| Formula | Symmetry | System | Functional | Remark | Result |
|---|---|---|---|---|---|
| SnZnO2 | P4mm | - | PBE+D3 | doubtful | electron effective mass 0.32 mₑ |
| HfPtSe2Te2 | - | isolated sheet, biaxial in-plane strain ε = +1.5% | LDA | doubtful | electron affinity χ 4.86 eV |
| HfZr3O8 | Cmmm | under 4 GPa | PBEsol | - | distance from zirconium to the furthest atom in its first coordination sphere 2.186 angstrom; volumetric change -1.481 % |
| WReSe4 | P-6m2 | under 1 GPa | PBE+D3(BJ) | - | lattice constant a 3.248 angstrom; cell parameter along the c axis 12.60 angstrom; ρ_calc 9.895 g/cc; average nearest-neighbor distance 2.528 angstrom; smallest first-neighbour distance of rhenium 2.525 angstrom; distance from rhenium to the furthest atom in its first coordination sphere 2.525 angstrom |
| Ga3Sc2InN6 | P3m1 | - | LDA | - | hole effective mass m_h* harmonically averaged over directions 0.608 mₑ |
| TaZn3 | Pm-3m | - | PBEsol | - | mean density of states in a window of roughly ±0.2 eV centred on E_F 0.312 states/eV per atom; mean Fermi speed 5.953 10⁵ m/s |
| O3-NaCoO2 | - | - | PBEsol | - | volume 9.3 Å^3/atom |
| BaSrOS | P4/mmm | - | MACE-MPA-0+D3(BJ) (machine-learned potential) | - | bulk modulus K 55 GPa |
| Ga5ScN6 | P3m1 | - | LDA | - | hole effective mass m_h* harmonically averaged over directions 0.537 mₑ |
| SnGeSeTe | R3m | (11-20) plane strained biaxially by -0.5% | PBE | - | hole effective mass m_h* harmonically averaged over directions 0.155 mₑ; strain-induced change in total energy 0.381 meV atom⁻¹; ⟨σ_∥⟩ (tension positive) -0.354 GPa |
| Ge2Si | I4/mmm | - | PBE | - | mean density of states in a window of roughly ±0.2 eV centred on E_F 0.428 states/eV per atom; mean Fermi speed 11.99 10⁵ m/s |
| Nb3Mn2CoB | Fd-3m | - | PBE | - | lattice constant a 11.61 angstrom |